DFT results

According to PET-OMAD-S (machine-learned potential), Ag₃SbS₂TeSe (P1) has a ΔH_f of -0.05 eV per atom.
According to HLE17, CSi3 (Cm) has an electronic density of states near the Fermi level (within about 0.4 eV) of 0.039 states/eV per atom.
According to DFT-PBEsol, SbGaO₂S (P4mm) has a softest optical mode frequency at q = 0 (negative if unstable) of 70.88 1/cm, an ε_∞ (isotropic average) of 8.042, a mean long-wavelength refractive index of 2.836 and a birefringence n_∥ − n_⊥ relative to the optic axis of -0.469.
At the vdW-DF2 level, ZrSnNi₄ (F4̄3m) (pressure: 2.5 GPa) (remark: without LO-TO splitting) shows a highest phonon wavenumber at q = 0 (without LO–TO splitting) of 308 1/cm.
According to PET-OMAD-S (machine-learned potential), MgSnTe2 (R-3m) (at 1 GPa) (remark: without LO-TO splitting) has a highest phonon wavenumber at q = 0 (without LO–TO splitting) of 248 1/cm.
According to DFT-r2SCAN, ScHfTi₄ (P6̄) has a calculated band gap of 0.00 eV.
According to r²SCAN+D3(BJ), Cd₄SnGeO₈ (C2/m) has an electron band mass of 0.20 m_0.
According to PET-OMAD-S (machine-learned potential), stannite-type Cu₂ZnSiTe₄ (uniaxial [110] strain of +0.75%) (remark: without LO-TO splitting) has a highest phonon wavenumber at q = 0 (without LO–TO splitting) of 340 1/cm.
According to r²SCAN+D3(BJ)-ATM, La₆N₂O₂SeS₃ (Cm) has an electron band mass of 1.02 m_0.
At the MACE-MPA-0 (machine-learned potential) level, LaZrNi₄Ga₂ (P6̄m2) shows a Voigt–Reuss–Hill shear modulus of 42.27 GPa, a Young's modulus E in the Hill approximation of 111.0 GPa, a second-order elastic constant C11 of 191.5 GPa, a second-order elastic constant C12 of 85.75 GPa, a second-order elastic constant C13 of 70.64 GPa and a second-order elastic constant C33 of 103.3 GPa.
According to SevenNet-0 (machine-learned potential), RbTlCuAuI₄ (C2) has a cell volume per atom of 44.0 Å³ per atom.
At the DFT (LDA) level, KTlCu₂Br₂Cl₂ (C2) shows a cell volume per atom of 25.2 Å³ per atom.
According to DFT-HSE06, Pd₂In₃ (P3̄m1) ((0001) plane strained biaxially by -2.4%) has a calculated band gap of 0.00 eV.
At the mTASK level, LaGe₂TaO₈ (I4̄m2) shows a calculated lowest direct bandgap of 4.382 eV.
At the DD-RSH-CAM level, RbKBaSrI₆ (R3) shows a calculated band gap of 6.56 eV.
According to PET-OMAD-S (machine-learned potential), Mo₂RuCu (P4mm) has a second-order elastic constant C44 of 46.87 GPa, a Poisson's ratio (Voigt–Reuss–Hill average) of 0.401, a polycrystalline P-wave velocity of 5.533 km/s, a S-wave velocity of the polycrystalline material of 2.251 km/s and a Debye temperature from elastic constants of 315.2 K.
At the DFT (LDA) level, TaIrGa5 (P4/mmm) shows a cell volume per atom of 15.9 Å³ per atom.
At the GAM level, Mg₃Zn₂O₅ (R3̄m) ((0001) plane strained biaxially by -1.6%) shows a cell volume per atom of 9.7 Å³ per atom.
According to WC, In₂AsN (P4/mmm) (pressure: 8 GPa) has an electronic density of states near the Fermi level (within about 0.2 eV) of 0.402 states/eV per atom and a mean Fermi velocity ⟨v_F⟩ of 5.650 10⁵ m/s.
According to optB88-vdW, YNbS₄ (P2/c) has an electron band mass of 1.20 m_0.
According to B3LYP, MgLa₂ZrO₆ (R3̄) (using the MgLa₂TiO₆ cell parameters) has a calculated band gap of 6.52 eV.
According to PET-OMat-S (machine-learned potential), Al₂TeSe₄ (I4/m) has a second-order elastic constant C44 of 20.14 GPa, a Poisson's ratio (Voigt–Reuss–Hill average) of 0.080, a polycrystalline P-wave velocity of 3.270 km/s, a S-wave velocity of the polycrystalline material of 2.210 km/s and a Debye temperature from elastic constants of 234.9 K.
At the DFT-PBEsol level, CaCuPtSi₂ (I4̄m2) (remark: without LO-TO splitting) shows a highest phonon wavenumber at q = 0 (without LO–TO splitting) of 412 1/cm.
According to GW (G0W0@PBE), YGa₄BN₆ (P3m1) has a calculated band gap of 2.49 eV.
At the PBEsol+DMFT level, Ba₂TiTaO₆ (P4/mmm) (using the Ba₂AlTaO₆ cell parameters) shows a calculated band gap of 0.00 eV.
At the DFT-PBEsol level, ScPtGa (P6̄2m) shows a ΔH_f of -1.09 eV per atom.
According to BEEF-vdW, LiBeAs (P6₃mc) (remark: doubtful: the result may have an error that comes from the set-up or the analysis) has a second-order elastic constant C11 of 72.22 GPa and a second-order elastic constant C12 of 126.3 GPa.
At the rev-vdW-DF2 level, MgGa₂Te₂Se₂ (C2) (remark: doubtful: it includes the strain energy of another functional's geometry) shows an energy of mixing ΔE_mix (reference states: MgGa₂Te₄ and MgGa₂Se₄, both in space group I4̄) of 10.85 meV per atom.
According to DFT-r2SCAN, trirutile-type magnesium tantalate ((001) plane strained biaxially by -3%) has an E_strain of 23.88 meV per atom and a mean in-plane stress σ_∥ (positive = tensile) of -11.51 GPa.
At the DFT (LDA) level, Y2SnS (R-3m) (remark: without LO-TO splitting) shows a highest phonon wavenumber at q = 0 (without LO–TO splitting) of 331 1/cm.
At the DFT-r2SCAN level, Ag3AsSe4 (P-43m) shows an electronic density of states near the Fermi level (within about 0.2 eV) of 0.389 states/eV per atom.
At the DFT-r2SCAN level, otavite (cadmium carbonate) shows a bulk modulus of 107 GPa. Measurements on it find a bulk modulus of 97 GPa.